We ran r²SCAN on the (10-11) surface of CaCu5-type LaCu5 [P6/mmm] (ending in half a plane of Cu over Cu and LaCu2) and found that its surface relaxation Δz of the outer Cu atoms (relative to the slab center, outward positive) is -0.23 Å.
We ran HSE on antisite Se on the Zn sublattice in Zn<sub>4</sub>TeSe<sub>3</sub> [R3m] (3a position with (x, y, z) = (0, 0, 0.49)) (remark: further charges may be stable) and found that its ε(1−/0) − E<sub>v</sub> is 1.02 eV, its E<sub>c</sub> − ε(1−/0) is 0.49 eV, its ε(2−/1−) − E<sub>v</sub> is 1.19 eV and its E<sub>c</sub> − ε(2−/1−) is 0.32 eV.
When the (0001) surface of InGeTe3 [P-31m] (ending in 3 Te over Ge) is calculated with r2SCAN+rVV10, the energy per unit area to cleave the crystal is 17.9 meV Å⁻² and the isotropic part of the surface stress tensor (positive for tension) is 0.1 N/m.
When Li at the Ca position in Ca<sub>4</sub>Nb<sub>2</sub>O<sub>9</sub> [P2<sub>1</sub>/c] (atomic position 4e: 0.38, 0.02, 0.07) is calculated with r2SCAN with HSE06 band edges, the no. of unpaired electrons for defect charge +2 is 1, the no. of unpaired electrons for defect charge +1 is 0.00, the no. of unpaired electrons for defect charge 0 is 1 and the no. of unpaired electrons for defect charge -1 is 0.00.
When a Sr<sub>2</sub>YbTaO<sub>6</sub>(10-1) slab [P2<sub>1</sub>/c] (terminated by O over O and O, from the bulk band edges) is calculated with r²SCAN, the VBM depth below vacuum is 5.61 eV.
We ran HSE on a chemically disordered alloy of (Sb<sub>0.625</sub>Bi<sub>0.375</sub>)<sub>2</sub>Se<sub>3</sub> [Pnma] and found that its theoretical E<sub>g</sub> (with SOC) is 1.14 eV, its theoretical band gap bowing parameter is 0.13 eV and its band gap bowing with SOC is 0.43 eV.
When TlBr [Cmcm] is calculated with r2SCAN+rVV10, the layer exfoliation energy is 22.7 meV Å⁻², the energy cost per atom of exfoliating a layer is 121 meV atom⁻¹, the monolayer IP is 5.51 eV and the electron affinity of the monolayer is 2.06 eV.
We ran r²SCAN on interstitial W diffusion in SnO<sub>2</sub> [P4<sub>2</sub>/mnm] (rutile, 3+ charge state, unpaired electrons: 1) (remark: r2SCAN's barrier changed by +0.36 eV from the smaller supercell to the larger, so it may not be converged in the cell's size; In r2SCAN, at the lowest form, a mostly filled level lies 0.40 eV above the host's conduction edge, so with that method's gap the defect may not hold this charge there) and found that its migration barrier within the (0 0 1) plane is 1.50 eV.
We ran r²SCAN on the (101) surface of Ta2Co [I4/mcm] (ending in Ta over Co) and found that its E<sub>vac</sub> − E<sub>F</sub> is 4.32 eV.
When Cr on Zn's site in Cd2ZnO3 [Imm2] (in the growth that favours it most) is calculated with r2SCAN with HSE06 band edges (remark: further charges may be stable; Its formation energy is below zero at every Fermi level, so either the crystal takes up this defect in bulk, or a competing phase that would limit it isn't listed), the defect formation energy at the valence band maximum (q = +4) is -2.82 eV, the defect formation energy at the valence band maximum (q = +3) is -2.96 eV and the defect formation energy at the valence band maximum (q = +2) is -2.66 eV.
When a Dy<sub>2</sub>Au<sub>2</sub>In(100) slab [P4/mbm] (terminated by In over Au and, on the other side, terminated by Au over Dy) is calculated with r²SCAN, the average surface energy is 1.22 J/m² and the mean tensile surface stress averaged over in-plane directions is 1.6 N/m.
We ran r2SCAN on a learned potential's paths on interstitial Ge diffusion in Y<sub>3</sub>Ge<sub>4</sub> [Cmcm] (path: the easiest) and found that its migration energy ΔE<sub>m</sub> is 0.36 eV.